DFT results

Q: What does r²SCAN give for YMo2Ge2C (P4/mmm)?
A: The reflectance at 450 nm is 45 %, the reflectance at 550 nm is 52 %, the reflectance at 633 nm is 55 % and the reflectance at 650 nm is 54 %.